crystal  space group  system  functional  remark  result
ZnTe  -  zinc-site cobalt (Co$_{\mathrm{Zn}}$), 1 out of 27  r2SCAN+rVV10  -  total spin magnetic moment of the cell 3 Bohr magnetons; maximum local spin moment 2.348 Bohr magnetons
Si$_{2}$C  I-4m2  (100) surface plane, 8.1 Å thick  DFT (PBEsol)  -  electronic DOS in a window of about ±0.2 eV centered on the Fermi energy 0.194 states/eV per atom
Ga$_{2}$PAs  -  film with its surfaces parallel to the (0001) planes, ≈13 Å thick, Ga → In substitution at the outermost Ga sites  HSE06 hybrid DFT  -  calculated energy gap 0.00 eV
Sn$_{2}$PtSe$_{6}$  C2/m  freestanding sheet, N = 2 layers  DFT-LDA  -  VBM depth below vacuum 5.77 eV
MoO$_{2}$Cl$_{2}$  Cc  freestanding sheet, N = 2 layers  rVV10  -  electron band mass 1.00 m_e
PbCd$_{4}$S$_{3}$Se$_{2}$  C2/m  selenium-site iodine (I$_{\mathrm{Se}}$), 1 out of 10  r2SCAN meta-GGA  -  unit cell dimension a 13.31 Å; length of lattice vector b 3.992 Å; c 9.848 Å; doped-site bond distance d$_{avg}$, averaged over the 6 nearest neighbours 3.081 Å; relative change in volume per atom 1.384 %
TaAu  -  film with its surfaces parallel to the (101) planes, film thickness ~12 Å, {111}-oriented with respect to the parent cubic axes  DFT (PBEsol)  -  work function 4.75 eV
TiNb$_{3}$S$_{8}$  P-3m1  -  HSE06+D3(BJ)  doubtful: it includes the strain energy of another functional's geometry  ΔH$_{f}$ -1.28 eV/atom
stishovite (SiO$_{2}$)  P4$_{2}$/mnm  silicon-site platinum (Pt$_{\mathrm{Si}}$), 1 out of 16  DFT-LDA  doubtful: it includes the strain energy of another functional's geometry  energy of substitution 7.34 eV
Nb9Mo7  Pm-3m  -  DFT (PBEsol)  -  electronic DOS in a window of about ±0.4 eV centered on the Fermi energy 0.743 states/eV per atom
CsI4  P21/c  -  r2SCAN meta-GGA  -  volume 49.1 Å3/atom
Mg$_{3}$PdAl$_{3}$Ge$_{2}$  P-62m  -  MACE-MPA-0 (machine-learned potential)  -  bulk modulus 78 GPa
Zn$_{3}$S$_{2}$Se  P31m  (10-10) surface plane, 17.3 Å thick  MS-B86bl  doubtful: it includes the strain energy of another functional's geometry  surface energy per unit area 0.24 J/m²
NbW$_{2}$Mo  Immm  -  DFT (PBEsol)  -  volume 16.0 Å3/atom
TiPdAu$_{2}$  Pmmn  -  EAM (force field)  -  bulk modulus 148 GPa
Hf$_{5}$MnFe$_{4}$  P4/mmm  -  MACE-MPA-0 (machine-learned potential)  -  ΔH$_{f}$ -0.30 eV/atom
Sr$_{2}$PdCu$_{3}$Sn$_{4}$  C222  strontium-site calcium (Ca$_{\mathrm{Sr}}$), 1 out of 6  PET-OMAD-S (machine-learned potential)  -  energy of substitution 0.18 eV
Ga3AlP3As  Pmm2  (100) surface, 9.7 Å film  r2SCAN meta-GGA  -  surface energy per unit area 0.90 J/m²
pyrite IrO$_{2}$  -  oxygen-site bromine (Br$_{\mathrm{O}}$), with 12.5% bromine  HISS  -  electronic DOS in a window of about ±0.4 eV centered on the Fermi energy 0.536 states/eV per atom
Cd$_{2}$HgZn$_{2}$Se$_{5}$  R3m  (11-20) surface plane, 6.3 Å thick  DFT (PBEsol)  -  surface energy per unit area 0.33 J/m²
LaAg$_{2}$Sn$_{2}$  I4/mmm  (100) surface plane, 4.5 Å thick  DFT (PBEsol)  doubtful  electronic DOS in a window of about ±0.2 eV centered on the Fermi energy 0.356 states/eV per atom
Hf$_{2}$Zr$_{4}$FeSn$_{2}$  Amm2  -  HSE06 hybrid DFT  -  electronic DOS in a window of about ±0.4 eV centered on the Fermi energy 0.659 states/eV per atom; mixing energy relative to Zr$_{6}$FeSn$_{2}$ and Hf$_{6}$FeSn$_{2}$ in the P-62m structure 19.60 meV atom⁻¹
BaBF$_{5}$  Pmn2$_{1}$  (100) surface plane, 5.0 Å thick  r2SCAN meta-GGA  -  electron affinity (EA) 1.34 eV
Ca$_{3}$V$_{2}$O$_{8}$  C2/m  vanadium-site titanium (Ti$_{\mathrm{V}}$), 1 out of 8  WC  doubtful: it includes the strain energy of another functional's geometry  energy of substitution 1.49 eV